First-principles data

Crystal & System & Theory & Remark & Result \\
\hline
In-Ga-Zn oxide (amorphous, 2:3:1 metal atomic ratio) & O atom (bonded to 1 In and 2 Ga; 2.84 Å from the defect) at an O vacancy (charge 0; the missing O was bonded to 1 In, 1 Ga and 1 Zn; nearest metals Ga at 1.4 Å, Zn at 2.0 Å, In at 2.0 Å, In at 3.3 Å and Zn at 3.4 Å) & r²SCAN & not checked against measurements; a learned potential made the glass; with the core hole its sign may differ & initial-state chemical shift of the O 1s binding energy from its mean in the defect-free film 0.24 eV; ΔE$_B$(O 1s, initial state) with respect to the same site in the defect-free cell -0.06 eV \\
amorphous InGaZnO4 & O atom (bonded to 2 In, 1 Ga and 1 Zn; 2.82 Å from the defect) at an O vacancy holding two H (charge 0; as two H on metals; the missing O was bonded to 2 In and 1 Zn; nearest metals In at 2.0 Å, In at 2.4 Å, Zn at 3.2 Å, Ga at 3.3 Å and Ga at 3.6 Å) & r²SCAN & not checked against measurements; a learned potential made the glass; with the core hole its sign may differ & initial-state chemical shift of the O 1s binding energy from its mean in the defect-free film -0.08 eV; ΔE$_B$(O 1s, initial state) with respect to the same site in the defect-free cell -0.05 eV \\
In-Ga-Zn oxide (amorphous, 2:1:2 metal atomic ratio) & O atom (bonded to 2 In and 1 Zn; 2.96 Å from the defect) at interstitial H (charge -1; as H on metal; nearest metals In at 1.9 Å, In at 2.0 Å, Zn at 3.1 Å, Zn at 3.3 Å and Zn at 3.5 Å) & r²SCAN & not checked against measurements; a learned potential made the glass; usually not the lowest form at this charge; includes a lasting rearrangement of the glass; without the cell's charged background, about 0.2 eV higher per unit of positive charge; with the core hole its sign may differ & initial-state chemical shift of the O 1s binding energy from its mean in the defect-free film -0.34 eV; ΔE$_B$(O 1s, initial state) with respect to the same site in the defect-free cell -0.17 eV \\
a-In-Zn-O (cation ratio In:Zn = 1:3) & O atom (bonded to 3 In and 1 Zn; 2.27 Å from the defect) at interstitial H (charge +1; as a hydroxyl; nearest metals Zn at 2.4 Å, Zn at 2.4 Å, Zn at 2.4 Å, In at 2.5 Å and In at 2.7 Å) & r²SCAN & not checked against measurements; a learned potential made the glass; without the cell's charged background, about 0.2 eV higher per unit of positive charge; with the core hole its sign may differ & initial-state chemical shift of the O 1s binding energy from its mean in the defect-free film -0.25 eV; ΔE$_B$(O 1s, initial state) with respect to the same site in the defect-free cell 0.06 eV \\
In-Ga-Zn oxide (amorphous, 2:1:3 metal atomic ratio) & O atom (of a hydroxyl; neighbours Zn at 2.03 Å (which has 4 O), In at 2.16 Å (5 O), In at 2.41 Å (6 O); H at 1.019 Å; 1.02 Å from the defect) at interstitial H (charge +1; as a hydroxyl; nearest metals Zn at 2.4 Å, Zn at 2.4 Å, In at 2.7 Å, In at 2.8 Å and In at 2.8 Å) & r²SCAN & not checked against measurements; a learned potential made the glass; without the cell's charged background, about 0.2 eV higher per unit of positive charge; with the core hole its sign may differ & initial-state chemical shift of the O 1s binding energy from its mean in the defect-free film 0.40 eV; ΔE$_B$(O 1s, initial state) with respect to the same site in the defect-free cell 0.85 eV \\
In-Ga-Zn oxide (amorphous, 1:3:2 metal atomic ratio) & O atom (bonded to 1 In and 3 Zn; 3.32 Å from the defect) at interstitial H (charge -1; as a hydroxyl; nearest metals Ga at 2.4 Å, Ga at 2.5 Å, Zn at 2.6 Å, Zn at 2.7 Å and In at 2.8 Å) & r²SCAN & not checked against measurements; a learned potential made the glass; metals trap two of the electrons, and in HSE06 such forms are almost never as stable as charge +1; without the cell's charged background, about 0.2 eV higher per unit of positive charge; with the core hole its sign may differ & initial-state chemical shift of the O 1s binding energy from its mean in the defect-free film -0.58 eV; ΔE$_B$(O 1s, initial state) with respect to the same site in the defect-free cell -0.45 eV \\
In-Ga-Zn oxide (amorphous, 5:1:6 metal atomic ratio) & O atom (bonded to 1 In and 3 Zn; 3.76 Å from the defect) at an O vacancy (charge 0; the missing O was bonded to 2 In and 2 Zn; nearest metals In at 1.6 Å, Zn at 1.8 Å, Zn at 2.1 Å, In at 2.3 Å and Ga at 3.7 Å) & r²SCAN & not checked against measurements; a learned potential made the glass; with the core hole its sign may differ & initial-state chemical shift of the O 1s binding energy from its mean in the defect-free film -0.03 eV; ΔE$_B$(O 1s, initial state) with respect to the same site in the defect-free cell -0.29 eV \\
In-Ga-Zn oxide (amorphous, 4:1:1 metal atomic ratio) & O atom (bonded to 3 In and 1 Zn; 3.03 Å from the defect) at an O vacancy (charge +2; the missing O was bonded to 2 In and 2 Zn; nearest metals In at 2.0 Å, Zn at 2.4 Å, In at 2.7 Å, Zn at 2.8 Å and In at 3.4 Å) & r²SCAN & not checked against measurements; a learned potential made the glass; includes a lasting rearrangement of the glass; without the cell's charged background, about 0.2 eV higher per unit of positive charge; with the core hole its sign may differ & initial-state chemical shift of the O 1s binding energy from its mean in the defect-free film 0.28 eV; ΔE$_B$(O 1s, initial state) with respect to the same site in the defect-free cell 0.15 eV \\
In-Ga-Zn oxide (amorphous, 2:1:1 metal atomic ratio) & O atom (bonded to 1 In, 2 Ga and 1 Zn; to 1 In and 2 Ga without the defect; 3.40 Å from the defect) at an O vacancy (charge +2; the missing O was bonded to 2 Ga and 1 Zn; nearest metals Zn at 2.0 Å, Ga at 2.2 Å, Ga at 2.3 Å, Ga at 2.5 Å and Ga at 3.3 Å) & r²SCAN & not checked against measurements; a learned potential made the glass; without the cell's charged background, about 0.2 eV higher per unit of positive charge; with the core hole its sign may differ & initial-state chemical shift of the O 1s binding energy from its mean in the defect-free film 0.05 eV; ΔE$_B$(O 1s, initial state) with respect to the same site in the defect-free cell 0.21 eV \\
a-In-Ga-O (cation ratio In:Ga = 1:1) & O atom (bonded to 2 In and 2 Ga; 3.90 Å from the defect) at an O vacancy holding one H (charge +1; as H on metal; the missing O was bonded to 3 In; nearest metals In at 2.0 Å, In at 2.2 Å, In at 2.5 Å, Ga at 3.4 Å and In at 3.4 Å) & r²SCAN & not checked against measurements; a learned potential made the glass; without the cell's charged background, about 0.2 eV higher per unit of positive charge; with the core hole its sign may differ & initial-state chemical shift of the O 1s binding energy from its mean in the defect-free film 0.12 eV; ΔE$_B$(O 1s, initial state) with respect to the same site in the defect-free cell 0.07 eV \\
In-Ga-Zn oxide (amorphous, 1:1:4 metal atomic ratio) & O atom (bonded to 2 Ga and 2 Zn; 2.52 Å from the defect) at an O vacancy holding two H (charge 0; as two H on metals; the missing O was bonded to 2 Ga and 1 Zn; nearest metals Zn at 1.9 Å, Ga at 1.9 Å, Ga at 2.1 Å, Ga at 3.0 Å and Ga at 3.1 Å) & r²SCAN & not checked against measurements; a learned potential made the glass; includes a lasting rearrangement of the glass; with the core hole its sign may differ & initial-state chemical shift of the O 1s binding energy from its mean in the defect-free film 0.23 eV; ΔE$_B$(O 1s, initial state) with respect to the same site in the defect-free cell -0.22 eV \\
amorphous In-Ga-Zn oxide (In:Ga:Zn = 3:1:2) & O atom (bonded to 2 In, 1 Ga and 1 Zn; 3.50 Å from the defect) at an O vacancy (charge 0; the missing O was bonded to 2 In and 1 Ga; nearest metals In at 1.7 Å, In at 1.9 Å, Ga at 2.3 Å, In at 3.3 Å and In at 3.7 Å) & r²SCAN & not checked against measurements; a learned potential made the glass; it may ionize in a larger cell; with the core hole its sign may differ & initial-state chemical shift of the O 1s binding energy from its mean in the defect-free film 0.49 eV; ΔE$_B$(O 1s, initial state) with respect to the same site in the defect-free cell -0.12 eV \\
In-Ga-Zn oxide (amorphous, 1:2:1 metal atomic ratio) & O atom (neighbours Ga at 1.89 Å (which has 4 O), Zn at 1.97 Å (4 O), Zn at 2.06 Å (4 O), In at 2.15 Å (5 O)), defect-free, quenched sample 2 & r²SCAN & not checked against measurements; a learned potential made the glass & initial-state chemical shift of the O 1s binding energy from its mean in the defect-free film 0.66 eV \\
a-In-Ga-O (cation ratio In:Ga = 1:2) & O atom (neighbours Ga at 1.89 Å (which has 4 O), Ga at 2.02 Å (5 O), In at 2.14 Å (5 O), In at 2.57 Å (5 O), In at 2.60 Å (6 O); 2.68 Å from the defect) at an O vacancy holding one H (charge -1; as H on metal; the missing O was bonded to 4 In; nearest metals In at 2.0 Å, In at 2.1 Å, In at 2.2 Å, In at 2.8 Å and Ga at 3.3 Å) & r²SCAN & not checked against measurements; a learned potential made the glass; metals trap two of the electrons, and in HSE06 such forms are almost never as stable as charge +1; without the cell's charged background, about 0.2 eV higher per unit of positive charge; with the core hole its sign may differ & initial-state chemical shift of the O 1s binding energy from its mean in the defect-free film -0.18 eV; ΔE$_B$(O 1s, initial state) with respect to the same site in the defect-free cell -0.52 eV \\
In-Ga-Zn oxide (amorphous, 3:2:1 metal atomic ratio) & O atom (bonded to 2 In and 1 Ga; 3.81 Å from the defect) at an O vacancy holding one H (charge -1; as H on metal; the missing O was bonded to 2 In, 1 Ga and 1 Zn; nearest metals Ga at 2.1 Å, In at 2.1 Å, Zn at 2.4 Å, In at 2.5 Å and In at 3.6 Å) & r²SCAN & not checked against measurements; a learned potential made the glass; metals trap two of the electrons, and in HSE06 such forms are almost never as stable as charge +1; includes a lasting rearrangement of the glass; without the cell's charged background, about 0.2 eV higher per unit of positive charge; with the core hole its sign may differ & initial-state chemical shift of the O 1s binding energy from its mean in the defect-free film 0.09 eV; ΔE$_B$(O 1s, initial state) with respect to the same site in the defect-free cell -0.45 eV \\
a-In-Zn-O (cation ratio In:Zn = 5:1) & O atom (bonded to 4 In; 3.49 Å from the defect) at interstitial H (charge -1; as H on metal; nearest metals Zn at 1.6 Å, In at 1.9 Å, In at 2.9 Å, Zn at 3.1 Å and In at 3.5 Å) & r²SCAN & not checked against measurements; a learned potential made the glass; usually not the lowest form at this charge; without the cell's charged background, about 0.2 eV higher per unit of positive charge; with the core hole its sign may differ & initial-state chemical shift of the O 1s binding energy from its mean in the defect-free film 0.18 eV; ΔE$_B$(O 1s, initial state) with respect to the same site in the defect-free cell -0.04 eV \\
In-Ga-Zn oxide (amorphous, 4:2:3 metal atomic ratio) & O atom (bonded to 4 In; 3.72 Å from the defect) at an O vacancy holding one H (charge -1; as H on metal; the missing O was bonded to 2 In and 2 Zn; nearest metals Zn at 1.8 Å, Zn at 1.9 Å, In at 2.1 Å, In at 2.5 Å and Zn at 3.6 Å) & r²SCAN & not checked against measurements; a learned potential made the glass; it may ionize in a larger cell; metals trap two of the electrons, and in HSE06 such forms are almost never as stable as charge +1; without the cell's charged background, about 0.2 eV higher per unit of positive charge; with the core hole its sign may differ & initial-state chemical shift of the O 1s binding energy from its mean in the defect-free film 0.38 eV; ΔE$_B$(O 1s, initial state) with respect to the same site in the defect-free cell 0.13 eV \\
amorphous In-Zn oxide (In:Zn = 1:2) & O atom (bonded to 2 In and 2 Zn; 2.87 Å from the defect) at an O vacancy holding one H (charge +1; as H on metal; the missing O was bonded to 1 In and 2 Zn; nearest metals Zn at 1.9 Å, In at 2.0 Å, Zn at 2.0 Å, In at 3.2 Å and Zn at 3.3 Å) & r²SCAN & not checked against measurements; a learned potential made the glass; without the cell's charged background, about 0.2 eV higher per unit of positive charge; with the core hole its sign may differ & initial-state chemical shift of the O 1s binding energy from its mean in the defect-free film 0.28 eV; ΔE$_B$(O 1s, initial state) with respect to the same site in the defect-free cell 0.19 eV \\
amorphous In-Ga-Zn oxide (In:Ga:Zn = 1:3:6) & O atom (bonded to 1 In, 1 Ga and 1 Zn; 3.33 Å from the defect) at an O vacancy (charge 0; the missing O was bonded to 1 In and 2 Zn; nearest metals Zn at 1.6 Å, Zn at 1.7 Å, In at 1.9 Å, Zn at 3.0 Å and Zn at 3.0 Å) & r²SCAN & not checked against measurements; a learned potential made the glass; with the core hole its sign may differ & initial-state chemical shift of the O 1s binding energy from its mean in the defect-free film -0.16 eV; ΔE$_B$(O 1s, initial state) with respect to the same site in the defect-free cell -0.07 eV \\
a-Ga-Zn-O (cation ratio Ga:Zn = 1:2) & O atom (bonded to 4 Zn; 3.61 Å from the defect) at interstitial H (charge -1; as a hydroxyl; nearest metals Ga at 2.3 Å, Ga at 2.5 Å, Ga at 2.6 Å, Zn at 3.1 Å and Zn at 3.1 Å) & r²SCAN & not checked against measurements; a learned potential made the glass; metals trap two of the electrons, and in HSE06 such forms are almost never as stable as charge +1; without the cell's charged background, about 0.2 eV higher per unit of positive charge; with the core hole its sign may differ & initial-state chemical shift of the O 1s binding energy from its mean in the defect-free film -0.42 eV; ΔE$_B$(O 1s, initial state) with respect to the same site in the defect-free cell -0.07 eV \\
Ga$_2$O$_3$ with an amorphous structure & O atom (neighbours Ga at 1.81 Å (which has 3 O), Ga at 1.89 Å (4 O), Ga at 1.97 Å (6 O); 2.83 Å from the defect) at an O vacancy (charge 0; the missing O was bonded to 3 Ga; nearest metals Ga at 1.3 Å, Ga at 1.8 Å, Ga at 1.9 Å, Ga at 3.2 Å and Ga at 3.4 Å) & r²SCAN & not checked against measurements; a learned potential made the glass; includes a lasting rearrangement of the glass; with the core hole its sign may differ & initial-state chemical shift of the O 1s binding energy from its mean in the defect-free film -0.41 eV; ΔE$_B$(O 1s, initial state) with respect to the same site in the defect-free cell -1.21 eV \\
a-In-Ga-O (cation ratio In:Ga = 3:1) & O vacancy holding two H (charge +2) & r²SCAN & not checked against measurements; a learned potential made the glass; without the cell's charged background, about 0.2 eV higher per unit of positive charge; with the core hole its sign may differ; some sites include a lasting rearrangement of the glass & initial-state O 1s core-level shift (CLS) in binding energy versus the same atoms in the pristine host, averaged first over non-OH O within a 4 Å radius of the defect and then over 4 defect sites 0.16 eV; initial-state ΔE$_B$(O 1s) (mean for non-hydroxyl O within 4 Å of the defect, referenced to the same atoms in the defect-free cell, lowest of 4 sites) 0.08 eV; initial-state chemical shift of the O 1s binding energy (average for O up to 4 Å from the defect, OH groups excluded, relative to their own defect-free values, upper end of the range over 4 sites) 0.23 eV \\
amorphous In-Zn oxide (In:Zn = 2:1) & O atom (neighbours In at 2.17 Å (which has 6 O), In at 2.20 Å (3 O), In at 2.23 Å (6 O), In at 2.34 Å (6 O); 3.5 Å from the defect) at an O vacancy (charge 0; the missing O was bonded to 3 In; nearest metals In at 1.7 Å, In at 1.8 Å, In at 2.8 Å, In at 3.3 Å and In at 3.7 Å) & r²SCAN & not checked against measurements; a learned potential made the glass; with the core hole its sign may differ & initial-state chemical shift of the O 1s binding energy from its mean in the defect-free film -0.14 eV; ΔE$_B$(O 1s, initial state) with respect to the same site in the defect-free cell -0.27 eV \\
In-Ga-Zn oxide (amorphous, 5:1:3 metal atomic ratio) & O atom (bonded to 1 In and 3 Zn; 3.67 Å from the defect) at an O vacancy (charge +2; the missing O was bonded to 3 In; nearest metals In at 2.3 Å, In at 2.6 Å, In at 2.6 Å, Zn at 2.9 Å and In at 2.9 Å) & r²SCAN & not checked against measurements; a learned potential made the glass; without the cell's charged background, about 0.2 eV higher per unit of positive charge; with the core hole its sign may differ & initial-state chemical shift of the O 1s binding energy from its mean in the defect-free film 0.07 eV; ΔE$_B$(O 1s, initial state) with respect to the same site in the defect-free cell 0.34 eV \\